When a (010) slab of Ag2CdSiSSe3 [Cm] (12.2-Å-thick slab) is calculated with r²SCAN+D3(BJ)-ATM, the ionization potential is 5.9 eV. We ran r²SCAN on a neutral yttrium antisite on the cobalt site in Y3Fe2Co6Ni [C2/m] (36-atom supercell, referenced to the pure elements) and found that its defect formation energy is 2.4 eV. When the (11-20) surface of Ga4AlPSb4 [R3m] (8.5 Å film) is calculated with GGA-PBEsol, the theoretical bandgap is 0.7 eV. When antimony substituting for germanium in Ba4GeP [Fddd] (on 1 of 4 sublattice sites) is calculated with GGA-PBEsol, the a-axis length is 10.93 Å, the b-axis lattice constant is 10.96 Å, the c is 15.49 Å, the mean dopant-site bond length (CN = 8) is 3.492 Å and the lattice volume change on a per-atom basis is 1.060 %.